First-principles data

DFT-r2SCAN predicts that Sr₂Au₄GaAl₃ (space group P4̄m2) has a Fermi-level density of states g(EF) in the presence of SOC of 0.44 per eV per atom. DFT-r2SCAN predicts that Mg₅Au₄Al (space group P4/mmm) has a perceptual lightness L* of 95, a CIE a* of -1, a colour coordinate b* of 1 and a C*ab of 1. r2SCAN+U predicts that Li₂UBr₆ (space group C2/m) has an electron effective mass along an axis tilted 4 degrees from [101] of 8.3 m_0, an electron effective mass me* along the b direction of 11 m_0 and an electron effective mass along an axis tilted 4 degrees from [101̄] of 27 m_0. r2SCAN+rVV10 gives C₃₂H₂₀Cl₄F₆N₄NiS₂ (space group P1̄) a number of electrons in occupied 2p states per C atom of 2.7, an occupied C 2p band centre relative to the VBM of -5.19 eV, a number of electrons in occupied 3p states per S atom of 3.3, an occupied S 3p band centre relative to the VBM of -5.93 eV, a number of electrons in occupied 3p states per Cl atom of 5.1 and an occupied Cl 3p band centre relative to the VBM of -3.10 eV.